{"formula": "Zn3Al", "sg": "P4/mmm", "case": "substitutional silver on the zinc site (Ag_Zn) (next to 4 Al and 8 Zn), 1-in-24 replacement", "xc": "PBEsol", "remark": "doubtful", "energy of substitution [eV]": -0.19}
{"formula": "Cr3C2(0001) slab", "sg": "R-3c", "case": "4.5 Å thick film", "xc": "r2SCAN", "remark": "doubtful", "WF [eV]": 5.63}
{"formula": "Cd6ZnS2Se5", "sg": "R3m", "case": "substitutional gallium on the cadmium site (Ga_Cd) (site 1 of 6), 1-in-24 replacement", "xc": "HSE06", "remark": "doubtful", "energy of substitution [eV]": 0.97}
{"formula": "Ta3W4Mo", "sg": "P4/mmm", "xc": "HSE06", "remark": "doubtful: it includes the strain energy of another functional's geometry", "heat of formation [eV per atom]": -0.10}